Within PET-OMat-S (machine-learned potential), orthorhombic cobalt diselenide (010) [Pnnm, No. 58] (film 11.4 angstroms in thickness) is found to have a surface energy γ of 0.36 J/m2.
Sc₄Ru₃Fe (100) [I4/mmm, No. 139] (film 8.9 angstroms in thickness) was studied in HSE (remark: doubtful: it includes the strain energy of another functional's geometry), where its surface energy γ equals 1.94 J/m2.
AlB2-type scandium diboride (101̄1) [P6/mmm, No. 191] (film 4.3 angstroms in thickness) was studied in LDA (remark: doubtful: it includes the strain energy of another functional's geometry), where its surface energy γ equals 2.84 J/m2.
Within SG4, Zr₂NiS₄ (010) [Cm, No. 8] (film 5.5 angstroms in thickness) (remark: doubtful: it includes the strain energy of another functional's geometry) is found to have a surface energy γ of 1.09 J/m2.
Within LAK, BSi₂As (110) [I4̄2d, No. 122] (film 7.2 angstroms in thickness) (remark: doubtful: it includes the strain energy of another functional's geometry) is found to have a surface energy γ of 1.70 J/m2.
Within BEEF-vdW, the (010) surface of GeO₂ (germanium dioxide) [Pna2₁, No. 33] (film 10.8 angstroms in thickness) (remark: doubtful: it includes the strain energy of another functional's geometry) is found to have a surface energy γ of 1.32 J/m2.
The (010) surface of Pd2NiTe2 [Ibam] (16.9 Å film) was studied in GGA-PBEsol, where its surface energy γ equals 0.30 J/m2.
TiPt₈ (100) [I4/mmm, No. 139] (film 8.3 angstroms in thickness) was studied in MEAM (force field), where its surface energy γ equals 2.29 J/m2.
CrRh₃ (311) [Pm3̄m, No. 221] (film 6.8 angstroms in thickness) was studied in PET-OMat-S (machine-learned potential), where its surface energy γ equals 2.50 J/m2.
Rh₃Ga (100) [I4/mmm, No. 139] (film 3.8 angstroms in thickness) was studied in r²SCAN, where its surface energy γ equals 2.22 J/m2.
Hg₂InSe (110) [C2/m, No. 12] (film 3.9 angstroms in thickness) was studied in GGA-PBEsol, where its surface energy γ equals 0.22 J/m2.
YPdAl (001) [Pnma, No. 62] (film 15.3 angstroms in thickness) was studied in HSE (remark: doubtful: it includes the strain energy of another functional's geometry), where its surface energy γ equals 1.53 J/m2.